Relaxed structures from a DFT study of Ge substituting for Al at the (211) twin boundary in θ-CuAl2

They can include metastable forms and reference structures, such as a clean host or a free molecule. Learned potentials proposed many of the starting structures, and made any amorphous part.

A periodic cell (Al95Cu48Ge), relaxed in r2SCAN with the first 24 atoms held:
144
Lattice="6.8402 -4.8015 0 1.689 9.603 0 0 0 28.1067" pbc="T T T"
Cu 1.464 2.077 0.713
Cu 2.308 6.878 0.713
Al 4.456 -0.753 1.02
Al 5.3 4.048 1.02
Al 5.98 -3.622 1.318
Al 6.825 1.18 1.318
Al 1.536 -0.371 1.495
Al 2.381 4.43 1.495
Al 3.8 1.877 1.702
Al 4.644 6.678 1.702
Cu 6.787 -1.255 1.821
Cu 7.631 3.546 1.821
Cu 1.587 2.341 26.371
Cu 2.431 7.142 26.371
Al 5.429 0.671 26.752
Al 6.273 5.473 26.752
Al 0.71 0.084 27.033
Al 1.554 4.885 27.033
Al 2.979 -1.721 27.088
Al 3.823 3.08 27.088
Al 6.177 -1.979 27.387
Al 7.022 2.823 27.387
Cu 3.087 0.707 27.653
Cu 3.932 5.509 27.653
Cu 5.328 0.291 3.061
Cu 6.172 5.092 3.058
Al 1.458 2.054 3.267
Al 2.301 6.852 3.266
Al 5.316 -2.194 3.712
Al 3.008 -0.574 3.673
Al 6.159 2.608 3.712
Al 3.849 4.225 3.676
Al 7.638 -0.094 4.013
Al 8.483 4.711 4.005
Cu 3.808 1.755 4.243
Cu 4.654 6.558 4.236
Cu 2.298 3.208 5.411
Cu 3.145 8.017 5.398
Al 5.302 0.221 5.62
Al 6.151 5.026 5.612
Al 6.801 -2.436 5.938
Al 7.648 2.362 5.928
Al 3.143 5.551 6.035
Al 2.323 0.746 6.068
Al 3.811 -1.901 6.353
Al 4.66 2.905 6.353
Cu 7.648 -0.113 6.573
Cu 8.5 4.696 6.556
Cu 5.302 -3.449 7.743
Cu 6.147 1.361 7.739
Al 2.3 3.142 7.972
Al 3.147 7.948 7.956
Al 4.622 5.32 8.247
Al 3.806 0.505 8.306
Al 6.999 3.675 8.324
Al 6.14 -1.118 8.363
Al 0.804 1.007 8.703
Al 1.657 5.815 8.702
Cu 3.795 -1.976 8.912
Cu 4.645 2.846 8.908
Cu 2.308 -0.513 10.109
Cu 3.163 4.281 10.12
Al 5.275 -3.506 10.273
Al 6.136 1.31 10.271
Al 1.684 8.199 10.545
Al 0.817 3.405 10.561
Al 3.159 1.79 10.769
Al 4.013 6.634 10.767
Al 4.63 -0.796 11.038
Ge 5.537 4.083 10.996
Cu 0.772 0.916 11.257
Cu 1.641 5.726 11.259
Cu 6.099 -2.332 12.313
Cu 6.956 2.501 12.305
Al 2.278 -0.633 12.692
Al 3.112 4.143 12.695
Al 6.979 -0.058 12.977
Al 4.72 1.734 13.062
Al 7.91 4.734 13.071
Al 5.56 6.575 13.089
Al 1.516 2.003 13.328
Al 2.369 6.806 13.323
Cu 4.609 -0.682 13.614
Cu 5.456 4.126 13.586
Cu 6.201 -2.097 14.765
Cu 7.05 2.722 14.756
Al 3.221 0.768 15.086
Al 4.063 5.559 15.073
Al 1.683 3.615 15.385
Al 2.531 8.412 15.403
Al 6.137 0.369 15.548
Al 6.97 5.171 15.575
Al 4.721 2.936 15.75
Al 3.874 -1.868 15.766
Cu 0.881 1.247 15.875
Cu 1.727 6.052 15.865
Cu 2.352 -0.287 17.117
Cu 3.196 4.512 17.108
Al 6.222 -2.049 17.318
Al 7.064 2.752 17.313
Al 4.679 0.58 17.735
Al 5.512 5.383 17.747
Al 2.363 2.196 17.765
Al 3.204 6.994 17.767
Al 0.04 0.089 18.071
Al 0.886 4.893 18.065
Cu 3.873 -1.749 18.301
Cu 4.718 3.051 18.296
Cu 5.391 -3.204 19.465
Cu 6.236 1.599 19.46
Al 2.383 -0.211 19.672
Al 3.226 4.59 19.666
Al 0.888 2.447 19.995
Al 1.733 7.248 19.994
Al 5.377 -0.737 20.115
Al 6.221 4.062 20.115
Al 3.881 1.905 20.411
Al 4.725 6.706 20.415
Cu 0.043 0.119 20.624
Cu 0.888 4.921 20.621
Cu 2.393 3.451 21.791
Cu 3.237 8.252 21.792
Al 5.4 -3.131 22.021
Al 6.244 1.671 22.018
Al 3.895 -0.494 22.359
Al 1.562 1.124 22.407
Al 4.741 4.308 22.358
Al 2.407 5.925 22.408
Al 6.889 -0.998 22.758
Al 7.733 3.802 22.76
Cu 3.902 1.976 22.96
Cu 4.747 6.777 22.962
Cu 5.395 0.538 24.169
Cu 6.24 5.338 24.17
Al 2.408 3.504 24.323
Al 3.252 8.305 24.324
Al 6.892 -3.392 24.608
Al 7.736 1.409 24.608
Al 4.521 -1.791 24.815
Al 5.365 3.011 24.813
Al 3.067 0.803 25.089
Al 3.912 5.604 25.09
Cu 6.903 -0.91 25.311
Cu 7.747 3.892 25.312

A periodic cell (Al95Cu48Ge), relaxed in r2SCAN with the first 24 atoms held:
144
Lattice="6.8402 -4.8015 0 1.689 9.603 0 0 0 28.1067" pbc="T T T"
Cu 1.464 2.077 0.713
Cu 2.308 6.878 0.713
Al 4.456 -0.753 1.02
Al 5.3 4.048 1.02
Al 5.98 -3.622 1.318
Al 6.825 1.18 1.318
Al 1.536 -0.371 1.495
Al 2.381 4.43 1.495
Al 3.8 1.877 1.702
Al 4.644 6.678 1.702
Cu 6.787 -1.255 1.821
Cu 7.631 3.546 1.821
Cu 1.587 2.341 26.371
Cu 2.431 7.142 26.371
Al 5.429 0.671 26.752
Al 6.273 5.473 26.752
Al 0.71 0.084 27.033
Al 1.554 4.885 27.033
Al 2.979 -1.721 27.088
Al 3.823 3.08 27.088
Al 6.177 -1.979 27.387
Al 7.022 2.823 27.387
Cu 3.087 0.707 27.653
Cu 3.932 5.509 27.653
Cu 5.326 0.285 3.059
Cu 6.171 5.089 3.061
Al 1.452 2.047 3.263
Al 2.298 6.846 3.263
Al 5.316 -2.197 3.719
Al 3.003 -0.583 3.674
Al 6.157 2.599 3.713
Al 3.851 4.218 3.675
Al 7.631 -0.096 4.015
Al 8.479 4.704 4.008
Cu 3.805 1.744 4.237
Cu 4.651 6.549 4.239
Cu 2.293 3.205 5.389
Cu 3.135 8.001 5.395
Al 5.297 0.209 5.617
Al 6.138 5.016 5.618
Al 7.639 2.346 5.939
Al 6.802 -2.447 5.95
Al 2.305 0.73 6.049
Al 3.155 5.538 6.056
Al 4.655 2.888 6.344
Al 3.803 -1.909 6.356
Cu 7.642 -0.128 6.583
Cu 8.474 4.673 6.551
Cu 5.301 -3.447 7.747
Cu 6.132 1.339 7.75
Al 2.303 3.115 7.922
Al 3.149 7.949 7.946
Al 3.783 0.491 8.305
Al 6.95 3.675 8.346
Al 4.629 5.299 8.297
Al 6.138 -1.129 8.386
Al 0.802 0.972 8.671
Al 1.659 5.85 8.675
Cu 3.793 -1.973 8.919
Cu 4.607 2.832 8.896
Cu 2.267 -0.533 10.108
Cu 3.107 4.272 10.106
Al 5.227 -3.548 10.281
Al 6.091 1.339 10.279
Ge 0.767 3.399 10.497
Al 1.625 8.201 10.546
Al 3.138 1.804 10.754
Al 3.991 6.598 10.759
Al 4.573 -0.775 11.047
Al 5.422 3.978 11.048
Cu 0.769 0.921 11.253
Cu 1.617 5.722 11.251
Cu 6.093 -2.326 12.298
Cu 6.943 2.468 12.325
Al 2.246 -0.659 12.696
Al 3.108 4.157 12.729
Al 6.986 -0.083 12.971
Al 4.703 1.741 13.032
Al 7.812 4.732 12.969
Al 5.55 6.541 13.031
Al 2.348 6.793 13.336
Al 1.508 1.974 13.358
Cu 4.598 -0.687 13.593
Cu 5.447 4.114 13.608
Cu 6.235 -2.046 14.755
Cu 7.074 2.753 14.775
Al 3.24 0.773 15.08
Al 4.079 5.58 15.082
Al 1.71 3.654 15.38
Al 2.558 8.454 15.371
Al 6.158 0.402 15.542
Al 7.003 5.205 15.542
Al 3.894 -1.855 15.754
Al 4.732 2.948 15.76
Cu 0.908 1.286 15.883
Cu 1.751 6.088 15.884
Cu 2.369 -0.265 17.116
Cu 3.214 4.54 17.122
Al 6.238 -2.019 17.316
Al 7.084 2.784 17.325
Al 4.697 0.603 17.731
Al 5.541 5.404 17.73
Al 2.383 2.222 17.766
Al 3.226 7.022 17.767
Al 0.06 0.122 18.067
Al 0.903 4.918 18.07
Cu 3.891 -1.728 18.295
Cu 4.736 3.074 18.298
Cu 5.404 -3.182 19.464
Cu 6.248 1.618 19.465
Al 2.395 -0.193 19.669
Al 3.24 4.607 19.673
Al 0.903 2.464 19.994
Al 1.746 7.265 19.994
Al 5.388 -0.717 20.115
Al 6.234 4.085 20.114
Al 3.892 1.923 20.411
Al 4.737 6.725 20.41
Cu 0.055 0.137 20.623
Cu 0.899 4.938 20.625
Cu 2.402 3.464 21.793
Cu 3.247 8.266 21.792
Al 5.408 -3.117 22.021
Al 6.252 1.684 22.022
Al 3.904 -0.483 22.358
Al 1.571 1.137 22.409
Al 4.749 4.318 22.357
Al 2.415 5.939 22.408
Al 6.897 -0.987 22.758
Al 7.743 3.816 22.759
Cu 3.909 1.986 22.962
Cu 4.754 6.788 22.961
Cu 5.4 0.545 24.17
Cu 6.245 5.346 24.169
Al 2.412 3.509 24.326
Al 3.257 8.311 24.326
Al 6.895 -3.387 24.607
Al 7.739 1.415 24.606
Al 4.524 -1.784 24.815
Al 5.369 3.017 24.814
Al 3.07 0.808 25.089
Al 3.915 5.61 25.088
Cu 6.906 -0.906 25.311
Cu 7.75 3.896 25.312

A periodic cell (Al95Cu48Ge), relaxed in r2SCAN with the first 24 atoms held:
144
Lattice="6.8402 -4.8015 0 1.689 9.603 0 0 0 28.1067" pbc="T T T"
Cu 1.464 2.077 0.713
Cu 2.308 6.878 0.713
Al 4.456 -0.753 1.02
Al 5.3 4.048 1.02
Al 5.98 -3.622 1.318
Al 6.825 1.18 1.318
Al 1.536 -0.371 1.495
Al 2.381 4.43 1.495
Al 3.8 1.877 1.702
Al 4.644 6.678 1.702
Cu 6.787 -1.255 1.821
Cu 7.631 3.546 1.821
Cu 1.587 2.341 26.371
Cu 2.431 7.142 26.371
Al 5.429 0.671 26.752
Al 6.273 5.473 26.752
Al 0.71 0.084 27.033
Al 1.554 4.885 27.033
Al 2.979 -1.721 27.088
Al 3.823 3.08 27.088
Al 6.177 -1.979 27.387
Al 7.022 2.823 27.387
Cu 3.087 0.707 27.653
Cu 3.932 5.509 27.653
Cu 5.322 0.289 3.058
Cu 6.166 5.091 3.057
Al 1.45 2.047 3.264
Al 2.294 6.849 3.264
Al 5.306 -2.196 3.709
Al 2.998 -0.582 3.677
Al 6.15 2.606 3.708
Al 3.843 4.22 3.679
Al 7.631 -0.096 4.009
Al 8.473 4.705 4.009
Cu 3.799 1.748 4.24
Cu 4.643 6.551 4.24
Cu 2.285 3.202 5.404
Cu 3.129 8.005 5.404
Al 5.289 0.211 5.613
Al 6.133 5.013 5.611
Al 6.786 -2.447 5.933
Al 7.631 2.355 5.933
Al 2.3 0.736 6.058
Al 3.144 5.538 6.057
Al 3.795 -1.909 6.353
Al 4.641 2.895 6.351
Cu 7.632 -0.121 6.562
Cu 8.476 4.68 6.564
Cu 5.285 -3.454 7.732
Cu 6.13 1.349 7.731
Al 2.279 3.131 7.96
Al 3.122 7.93 7.959
Al 6.112 -1.127 8.348
Al 3.784 0.49 8.292
Al 4.625 5.291 8.291
Al 6.959 3.674 8.354
Al 0.793 1 8.694
Al 1.637 5.799 8.694
Cu 3.775 -1.981 8.9
Cu 4.621 2.824 8.899
Cu 2.283 -0.54 10.103
Cu 3.13 4.264 10.107
Al 5.272 -3.505 10.265
Al 6.115 1.3 10.265
Al 0.79 3.389 10.539
Al 1.636 8.19 10.547
Al 3.157 1.789 10.746
Al 4 6.59 10.749
Al 4.618 -0.805 11.02
Al 5.458 3.991 11.03
Cu 0.784 0.912 11.248
Cu 1.621 5.707 11.25
Cu 6.098 -2.341 12.308
Cu 6.942 2.454 12.319
Al 2.255 -0.669 12.681
Al 3.1 4.129 12.691
Al 7.805 4.721 12.939
Al 6.967 -0.087 12.958
Al 4.698 1.728 13.015
Al 5.55 6.527 13.012
Al 1.502 1.98 13.332
Al 2.356 6.767 13.319
Cu 4.591 -0.695 13.581
Cu 5.439 4.094 13.594
Cu 6.233 -2.037 14.754
Cu 7.104 2.774 14.765
Al 3.233 0.774 15.069
Al 4.09 5.57 15.069
Al 2.633 8.464 15.279
Al 1.703 3.655 15.368
Al 6.142 0.39 15.522
Al 6.986 5.245 15.487
Al 3.895 -1.843 15.752
Al 4.758 2.937 15.761
Cu 0.893 1.28 15.879
Cu 1.768 6.093 15.868
Cu 2.347 -0.27 17.11
Cu 3.22 4.533 17.107
Al 6.242 -2.023 17.316
Ge 7.133 2.84 17.321
Al 4.675 0.588 17.728
Al 5.542 5.426 17.715
Al 2.387 2.221 17.751
Al 3.255 7.013 17.766
Al 0.038 0.088 18.056
Al 0.908 4.931 18.056
Cu 3.898 -1.724 18.293
Cu 4.748 3.078 18.295
Cu 5.413 -3.193 19.453
Cu 6.253 1.624 19.466
Al 2.392 -0.203 19.661
Al 3.245 4.612 19.665
Al 0.914 2.461 19.982
Al 1.774 7.252 20.027
Al 5.398 -0.722 20.103
Al 6.223 4.096 20.154
Al 3.898 1.916 20.407
Al 4.749 6.727 20.416
Cu 0.061 0.125 20.612
Cu 0.903 4.939 20.615
Cu 2.409 3.462 21.782
Cu 3.263 8.27 21.802
Al 5.416 -3.122 22.018
Al 6.262 1.683 22.026
Al 3.919 -0.482 22.351
Al 1.576 1.138 22.402
Al 4.742 4.321 22.378
Al 2.424 5.935 22.415
Al 6.904 -0.988 22.753
Al 7.753 3.816 22.76
Cu 3.915 1.983 22.957
Cu 4.764 6.79 22.968
Cu 5.404 0.543 24.169
Cu 6.251 5.347 24.173
Al 2.415 3.507 24.322
Al 3.263 8.31 24.331
Al 6.903 -3.39 24.603
Al 7.744 1.41 24.605
Al 4.531 -1.784 24.819
Al 5.371 3.016 24.816
Al 3.074 0.811 25.088
Al 3.918 5.61 25.09
Cu 6.908 -0.908 25.31
Cu 7.753 3.894 25.311

A periodic cell (Al95Cu48Ge), relaxed in r2SCAN with the first 24 atoms held:
144
Lattice="6.8402 -4.8015 0 1.689 9.603 0 0 0 28.1067" pbc="T T T"
Cu 1.464 2.077 0.713
Cu 2.308 6.878 0.713
Al 4.456 -0.753 1.02
Al 5.3 4.048 1.02
Al 5.98 -3.622 1.318
Al 6.825 1.18 1.318
Al 1.536 -0.371 1.495
Al 2.381 4.43 1.495
Al 3.8 1.877 1.702
Al 4.644 6.678 1.702
Cu 6.787 -1.255 1.821
Cu 7.631 3.546 1.821
Cu 1.587 2.341 26.371
Cu 2.431 7.142 26.371
Al 5.429 0.671 26.752
Al 6.273 5.473 26.752
Al 0.71 0.084 27.033
Al 1.554 4.885 27.033
Al 2.979 -1.721 27.088
Al 3.823 3.08 27.088
Al 6.177 -1.979 27.387
Al 7.022 2.823 27.387
Cu 3.087 0.707 27.653
Cu 3.932 5.509 27.653
Cu 5.323 0.287 3.058
Cu 6.169 5.09 3.058
Al 1.452 2.044 3.263
Al 2.297 6.845 3.264
Al 5.31 -2.197 3.712
Al 3 -0.585 3.677
Al 6.153 2.604 3.71
Al 3.846 4.217 3.675
Al 7.631 -0.098 4.007
Al 8.479 4.702 4.009
Cu 3.803 1.746 4.241
Cu 4.648 6.546 4.242
Cu 2.288 3.201 5.397
Cu 3.136 7.998 5.407
Al 5.295 0.21 5.613
Al 6.135 5.003 5.614
Al 6.795 -2.453 5.932
Al 7.635 2.35 5.932
Al 2.303 0.733 6.054
Al 3.151 5.531 6.059
Al 3.804 -1.91 6.351
Al 4.642 2.884 6.358
Cu 7.636 -0.123 6.559
Cu 8.479 4.673 6.558
Cu 5.287 -3.458 7.729
Cu 6.142 1.34 7.738
Al 2.284 3.134 7.942
Al 3.135 7.931 7.963
Al 3.786 0.491 8.291
Al 4.633 5.286 8.296
Al 6.13 -1.135 8.357
Al 6.977 3.668 8.356
Al 0.792 0.987 8.681
Al 1.663 5.789 8.697
Cu 3.787 -1.981 8.903
Cu 4.638 2.816 8.909
Cu 2.305 -0.543 10.114
Cu 3.153 4.253 10.121
Al 5.313 -3.494 10.263
Al 6.166 1.276 10.258
Al 0.823 3.37 10.552
Al 1.652 8.186 10.555
Ge 3.215 1.782 10.802
Al 4.026 6.584 10.766
Al 4.654 -0.85 11.027
Al 5.51 4.031 11.023
Cu 0.815 0.894 11.27
Cu 1.651 5.709 11.259
Cu 6.13 -2.36 12.325
Cu 6.929 2.449 12.314
Al 2.252 -0.718 12.716
Al 3.094 4.186 12.738
Al 6.957 -0.081 12.946
Al 4.675 1.726 12.982
Al 7.823 4.704 12.969
Al 5.582 6.518 13.032
Al 1.5 1.984 13.374
Al 2.321 6.776 13.359
Cu 4.601 -0.695 13.582
Cu 5.432 4.086 13.589
Cu 6.231 -2.039 14.771
Cu 7.085 2.766 14.774
Al 3.248 0.774 15.069
Al 4.088 5.576 15.078
Al 1.705 3.666 15.387
Al 2.566 8.46 15.368
Al 6.166 0.413 15.535
Al 7.012 5.207 15.54
Al 3.894 -1.859 15.749
Al 4.745 2.944 15.763
Cu 0.916 1.293 15.886
Cu 1.758 6.1 15.896
Cu 2.379 -0.262 17.114
Cu 3.223 4.54 17.119
Al 6.244 -2.012 17.32
Al 7.089 2.793 17.329
Al 4.704 0.606 17.729
Al 5.548 5.402 17.729
Al 2.393 2.222 17.764
Al 3.236 7.027 17.768
Al 0.069 0.126 18.065
Al 0.911 4.925 18.068
Cu 3.898 -1.727 18.291
Cu 4.741 3.075 18.302
Cu 5.41 -3.18 19.462
Cu 6.255 1.619 19.466
Al 2.403 -0.194 19.669
Al 3.247 4.609 19.673
Al 0.908 2.465 19.993
Al 1.752 7.267 19.996
Al 5.392 -0.715 20.113
Al 6.239 4.087 20.115
Al 3.898 1.924 20.412
Al 4.744 6.729 20.41
Cu 0.061 0.141 20.623
Cu 0.905 4.939 20.622
Cu 2.406 3.467 21.793
Cu 3.251 8.268 21.791
Al 5.412 -3.115 22.021
Al 6.256 1.685 22.022
Al 3.909 -0.483 22.355
Al 1.575 1.138 22.409
Al 4.753 4.319 22.355
Al 2.418 5.941 22.409
Al 6.9 -0.985 22.758
Al 7.745 3.817 22.758
Cu 3.913 1.987 22.96
Cu 4.757 6.789 22.961
Cu 5.402 0.545 24.17
Cu 6.247 5.346 24.169
Al 2.413 3.509 24.326
Al 3.257 8.311 24.326
Al 6.899 -3.389 24.605
Al 7.741 1.414 24.606
Al 4.527 -1.784 24.813
Al 5.37 3.017 24.815
Al 3.071 0.811 25.087
Al 3.915 5.612 25.087
Cu 6.906 -0.907 25.312
Cu 7.75 3.896 25.312

A periodic cell (Al95Cu48Ge), relaxed in r2SCAN with the first 24 atoms held:
144
Lattice="6.8402 -4.8015 0 1.689 9.603 0 0 0 28.1067" pbc="T T T"
Cu 1.464 2.077 0.713
Cu 2.308 6.878 0.713
Al 4.456 -0.753 1.02
Al 5.3 4.048 1.02
Al 5.98 -3.622 1.318
Al 6.825 1.18 1.318
Al 1.536 -0.371 1.495
Al 2.381 4.43 1.495
Al 3.8 1.877 1.702
Al 4.644 6.678 1.702
Cu 6.787 -1.255 1.821
Cu 7.631 3.546 1.821
Cu 1.587 2.341 26.371
Cu 2.431 7.142 26.371
Al 5.429 0.671 26.752
Al 6.273 5.473 26.752
Al 0.71 0.084 27.033
Al 1.554 4.885 27.033
Al 2.979 -1.721 27.088
Al 3.823 3.08 27.088
Al 6.177 -1.979 27.387
Al 7.022 2.823 27.387
Cu 3.087 0.707 27.653
Cu 3.932 5.509 27.653
Cu 5.32 0.289 3.058
Cu 6.164 5.092 3.057
Al 1.448 2.047 3.264
Al 2.291 6.848 3.264
Al 5.305 -2.195 3.707
Al 2.997 -0.582 3.68
Al 6.148 2.607 3.708
Al 3.841 4.219 3.679
Al 7.628 -0.099 4.009
Al 8.472 4.707 4.009
Cu 3.796 1.747 4.241
Cu 4.64 6.551 4.239
Cu 2.282 3.201 5.405
Cu 3.123 8.004 5.403
Al 5.285 0.209 5.613
Al 6.13 5.016 5.61
Al 6.783 -2.447 5.933
Al 7.628 2.354 5.935
Al 2.294 0.735 6.061
Al 3.14 5.538 6.056
Al 3.786 -1.904 6.353
Al 4.639 2.895 6.35
Cu 7.629 -0.124 6.564
Cu 8.47 4.682 6.564
Cu 5.277 -3.446 7.729
Cu 6.126 1.347 7.731
Al 2.273 3.123 7.961
Al 3.115 7.935 7.959
Al 3.77 0.49 8.296
Al 6.948 3.679 8.345
Al 4.619 5.293 8.286
Al 6.107 -1.125 8.351
Al 0.782 0.994 8.7
Al 1.635 5.797 8.692
Cu 3.763 -1.973 8.904
Cu 4.617 2.819 8.894
Cu 2.268 -0.542 10.127
Cu 3.124 4.26 10.101
Al 5.263 -3.48 10.254
Al 6.12 1.299 10.264
Al 1.619 8.182 10.525
Al 0.783 3.399 10.551
Al 3.152 1.788 10.745
Al 3.997 6.587 10.753
Al 4.612 -0.799 11.034
Al 5.457 3.986 11.013
Cu 0.775 0.92 11.259
Cu 1.626 5.712 11.255
Cu 6.106 -2.325 12.328
Cu 6.946 2.443 12.324
Al 2.275 -0.66 12.711
Al 3.12 4.138 12.678
Ge 7.748 4.708 12.924
Al 7.005 -0.076 13.008
Al 4.702 1.698 13.005
Al 5.525 6.524 13.002
Al 1.549 2 13.333
Al 2.393 6.752 13.341
Cu 4.624 -0.726 13.599
Cu 5.432 4.064 13.596
Cu 6.294 -2.019 14.788
Cu 7.068 2.677 14.787
Al 3.256 0.742 15.067
Al 4.13 5.547 15.086
Al 2.588 8.452 15.339
Al 1.769 3.644 15.374
Al 7.077 5.189 15.503
Al 6.189 0.376 15.583
Al 3.937 -1.883 15.755
Al 4.756 2.914 15.765
Cu 0.949 1.283 15.898
Cu 1.801 6.082 15.885
Cu 2.399 -0.282 17.114
Cu 3.254 4.53 17.125
Al 6.281 -2.024 17.334
Al 7.118 2.777 17.327
Al 5.591 5.389 17.709
Al 4.713 0.592 17.75
Al 2.413 2.212 17.773
Al 3.261 7.014 17.763
Al 0.087 0.106 18.064
Al 0.942 4.919 18.075
Cu 3.92 -1.743 18.294
Cu 4.767 3.065 18.299
Cu 5.429 -3.194 19.462
Cu 6.273 1.61 19.471
Al 2.418 -0.205 19.668
Al 3.269 4.599 19.676
Al 0.926 2.457 19.994
Al 1.77 7.258 19.993
Al 5.412 -0.729 20.12
Al 6.257 4.076 20.115
Al 3.913 1.917 20.412
Al 4.759 6.717 20.408
Cu 0.078 0.131 20.623
Cu 0.922 4.932 20.627
Cu 2.418 3.458 21.795
Cu 3.265 8.26 21.791
Al 5.424 -3.123 22.021
Al 6.271 1.679 22.025
Al 3.92 -0.488 22.355
Al 1.584 1.131 22.413
Al 4.764 4.314 22.355
Al 2.429 5.935 22.411
Al 6.911 -0.99 22.76
Al 7.756 3.812 22.757
Cu 3.922 1.982 22.962
Cu 4.767 6.783 22.96
Cu 5.407 0.541 24.17
Cu 6.252 5.343 24.17
Al 2.421 3.506 24.327
Al 3.265 8.306 24.326
Al 6.902 -3.39 24.605
Al 7.747 1.412 24.604
Al 4.529 -1.787 24.816
Al 5.376 3.015 24.818
Al 3.075 0.807 25.088
Al 3.92 5.611 25.088
Cu 6.91 -0.907 25.312
Cu 7.754 3.894 25.311

A periodic cell (Al95Cu48Ge), relaxed in r2SCAN with the first 24 atoms held:
144
Lattice="6.8402 -4.8015 0 1.689 9.603 0 0 0 28.1067" pbc="T T T"
Cu 1.464 2.077 0.713
Cu 2.308 6.878 0.713
Al 4.456 -0.753 1.02
Al 5.3 4.048 1.02
Al 5.98 -3.622 1.318
Al 6.825 1.18 1.318
Al 1.536 -0.371 1.495
Al 2.381 4.43 1.495
Al 3.8 1.877 1.702
Al 4.644 6.678 1.702
Cu 6.787 -1.255 1.821
Cu 7.631 3.546 1.821
Cu 1.587 2.341 26.371
Cu 2.431 7.142 26.371
Al 5.429 0.671 26.752
Al 6.273 5.473 26.752
Al 0.71 0.084 27.033
Al 1.554 4.885 27.033
Al 2.979 -1.721 27.088
Al 3.823 3.08 27.088
Al 6.177 -1.979 27.387
Al 7.022 2.823 27.387
Cu 3.087 0.707 27.653
Cu 3.932 5.509 27.653
Cu 5.327 0.292 3.057
Cu 6.172 5.093 3.058
Al 1.457 2.051 3.266
Al 2.301 6.853 3.266
Al 5.314 -2.192 3.71
Al 3.006 -0.575 3.675
Al 6.159 2.608 3.711
Al 3.85 4.226 3.676
Al 7.637 -0.093 4.009
Al 8.484 4.708 4.007
Cu 3.809 1.755 4.24
Cu 4.653 6.555 4.241
Cu 2.3 3.211 5.406
Cu 3.145 8.012 5.404
Al 5.305 0.222 5.614
Al 6.151 5.021 5.614
Al 6.804 -2.435 5.932
Al 7.647 2.365 5.933
Al 2.318 0.744 6.059
Al 3.161 5.546 6.06
Al 3.815 -1.898 6.35
Al 4.659 2.902 6.352
Cu 7.65 -0.11 6.563
Cu 8.497 4.69 6.561
Cu 5.311 -3.44 7.731
Cu 6.153 1.361 7.737
Al 2.301 3.144 7.961
Al 3.15 7.947 7.962
Al 3.808 0.504 8.291
Al 4.653 5.309 8.291
Al 6.145 -1.116 8.358
Al 6.983 3.689 8.351
Al 0.821 1.008 8.694
Al 1.663 5.815 8.692
Cu 3.806 -1.966 8.902
Cu 4.644 2.838 8.904
Cu 2.32 -0.523 10.11
Cu 3.159 4.286 10.102
Al 5.316 -3.48 10.267
Al 6.139 1.319 10.269
Al 0.832 3.401 10.544
Al 1.665 8.215 10.546
Al 3.186 1.81 10.751
Al 4.039 6.608 10.753
Al 4.653 -0.796 11.026
Al 5.495 4.029 11.022
Cu 1.657 5.738 11.244
Cu 0.816 0.917 11.252
Cu 6.158 -2.325 12.324
Cu 6.962 2.495 12.304
Al 2.287 -0.676 12.693
Al 3.144 4.187 12.682
Al 6.921 -0.015 12.881
Al 4.705 1.757 13.046
Al 7.861 4.739 12.997
Al 5.604 6.53 13.022
Al 1.576 1.989 13.322
Al 2.37 6.794 13.329
Cu 4.628 -0.702 13.593
Cu 5.466 4.111 13.601
Cu 6.192 -2.13 14.772
Cu 7.085 2.711 14.756
Al 3.246 0.725 15.067
Al 4.117 5.587 15.08
Ge 1.683 3.623 15.308
Al 2.565 8.415 15.376
Al 6.156 0.356 15.519
Al 6.997 5.151 15.566
Al 4.755 2.921 15.742
Al 3.896 -1.867 15.764
Cu 0.896 1.244 15.884
Cu 1.752 6.051 15.877
Cu 2.363 -0.284 17.118
Cu 3.196 4.494 17.092
Al 6.215 -2.058 17.34
Al 7.08 2.74 17.314
Al 4.695 0.568 17.716
Al 5.519 5.374 17.737
Al 2.355 2.19 17.779
Al 3.208 6.989 17.766
Al 0.048 0.083 18.074
Al 0.881 4.891 18.087
Cu 3.87 -1.757 18.303
Cu 4.717 3.039 18.277
Cu 5.387 -3.213 19.473
Cu 6.227 1.597 19.464
Al 2.387 -0.215 19.675
Al 3.22 4.575 19.658
Al 0.88 2.446 20.005
Al 1.731 7.245 19.993
Al 5.377 -0.743 20.114
Al 6.212 4.058 20.112
Al 3.879 1.904 20.411
Al 4.72 6.694 20.412
Cu 0.042 0.113 20.626
Cu 0.885 4.924 20.629
Cu 2.392 3.448 21.79
Cu 3.237 8.246 21.79
Al 5.401 -3.132 22.022
Al 6.239 1.67 22.02
Al 3.897 -0.496 22.357
Al 1.562 1.119 22.41
Al 4.739 4.305 22.354
Al 2.406 5.921 22.409
Al 6.888 -1 22.76
Al 7.733 3.798 22.761
Cu 3.9 1.973 22.962
Cu 4.746 6.775 22.961
Cu 5.393 0.535 24.17
Cu 6.239 5.336 24.168
Al 2.408 3.503 24.323
Al 3.252 8.304 24.323
Al 6.892 -3.394 24.608
Al 7.736 1.409 24.608
Al 4.52 -1.793 24.813
Al 5.364 3.009 24.812
Al 3.065 0.802 25.09
Al 3.91 5.603 25.09
Cu 6.903 -0.91 25.311
Cu 7.746 3.891 25.312
